Simulation summary

DFT-r2SCAN predicts that Y6Ru5Au [Immm] has a mean atoms-in-molecules (AIM) charge on Y of 1.54 e, a mean atoms-in-molecules (AIM) charge on Ru of -1.54 e and a mean atoms-in-molecules (AIM) charge on Au of -1.54 e.
DFT-r2SCAN gives Pt4BiP [C2/m] a calculated E_g of 0.00 eV.
r2SCAN shifted to the HSE06 gap + SOC predicts that Cs3TlNp2O9 [P-3m1, No. 164] has a refractive index at 589 nm (E ⊥ c) of 2.41 and a refractive index along the c axis at 589 nm of 2.49.
DFT-r2SCAN gives Sc2MgZn5 [Amm2] an elastic stiffness constant C44 of 38.6 GPa, an elastic stiffness constant C55 of 36.7 GPa and an elastic stiffness constant C66 of 63.8 GPa.
DFT-r2SCAN predicts that Ca2Rh3Ga [R-3m] has an ε″ (interband, 3 eV) of 8.5 and an ε″ (interband, 5 eV) of 7.2.
DFT-r2SCAN gives FePt2Al4 [R-3m, No. 166] a closest Pt–Al contact distance of 2.53 Å and a closest Fe–Al contact distance of 2.61 Å.
r2SCAN+rVV10 gives LaY3Sb4 [Cmmm, No. 65] a mean atomic volume of 30.9 Å³/atom.
DFT-r2SCAN predicts that Rb3NaIr2O8 [C2/m] has a hole effective mass along the b axis of 5.6 mₑ, an effective mass of holes at 22° to the ab-plane normal of 18 mₑ and an effective hole mass 14° away from the [10−1] direction of 28 mₑ.